triclinic C14H12N2O3 in #2 by r2SCAN+rVV10 shifted to the HSE06 gap -> real part of the refractive index at 589 nm with the electric field 37° off the b axis 1.61, 589 nm refractive index along an indicatrix axis inclined at 8° to a 1.92, n at 589 nm along the indicatrix axis 40° from the crystallographic c axis 2.13
tetragonal Au2Y in #139 by r²SCAN -> ħω_p 4.93 eV, root mean square (RMS) electron velocity on the Fermi surface 7.50 ×10⁵ m/s, ρλ 15.9 ×10⁻¹⁶ Ω m², lowest Drude plasma frequency 4.82 eV, ħω_p (max) 5.14 eV, electrical resistivity times electron mean free path (ρ·λ) for transport along the best axis 13.9 ×10⁻¹⁶ Ω m²
orthorhombic GeTi2 in #62 by r²SCAN -> elastic tensor component C44 90.4 GPa, elastic tensor component C55 57.6 GPa, elastic tensor component C66 93.4 GPa
K2Cu3FeF12 in P-1 by r2SCAN+U -> net spin moment 0.2 μB/atom
monoclinic AsCoSn in #14 by HSE -> theoretical band gap with SOC 0.00 eV
orthorhombic Co3Ni in #25 by r²SCAN -> Co–Co nearest-neighbor distance 2.45 Å, minimum cobalt–nickel bond distance d_min 2.46 Å
triclinic MoNb6Ti2 in #2 by r²SCAN -> 3d orbital population per Ti atom (occupied states) 2.8, occupied Ti 3d band center relative to the Fermi level -1.18 eV, 4d orbital population per Nb atom (occupied states) 4.3, occupied Nb 4d band center relative to the Fermi level -1.72 eV, 4d orbital population per Mo atom (occupied states) 5.2, occupied Mo 4d band center relative to the Fermi level -2.05 eV
tetragonal Al2Ga2Pr in #139 by r²SCAN -> reflectivity (450 nm) 60 %, reflectivity (550 nm) 60 %, reflectivity (633 nm) 60 %, reflectivity (650 nm) 61 %
monoclinic Na3O6RuSc2 in #12 by r²SCAN -> formation energy per atom -2.5 eV per atom
rhombohedral Au2CuZn4 in #166 by r²SCAN -> atomic volume 16 Å³ per atom
YScInGa in F-43m by r²SCAN -> DOS at E_F 0.48 per eV per atom
rhombohedral Na4NdPu3S8 in #166 by r2SCAN shifted to the HSE06 gap (remark: 4f levels left out) -> theoretical absorption onset relative to the band gap 0.01 eV, direct absorption edge (α = 10 μm⁻¹) 2.78 eV, α at 589 nm (direct transitions only) 0.00 per μm, ideal solar conversion efficiency of a 0.5 micron thick PV cell without phonon-assisted absorption 15.3 %
triclinic C10H7ClN4O7 in #2 by r2SCAN+rVV10 -> formation energy per atom -0.3 eV per atom
rhombohedral IrPt3Sb8 in #148 by r²SCAN -> average Bader charge of Ir -0.87 e, average Bader charge of Pt -0.89 e, average Bader charge of Sb 0.44 e
monoclinic C11H13N2O5PZn in #4 by r2SCAN+rVV10 -> average Bader charge of N -1.25 e, average Bader charge of H 0.15 e, average Bader charge of Zn 1.39 e, average Bader charge of C 0.24 e, average Bader charge of P 3.67 e, average Bader charge of O -1.42 e
monoclinic Mg2N3V in #15 by HSE -> theoretical direct band gap 1.79 eV, theoretical band gap with SOC 1.39 eV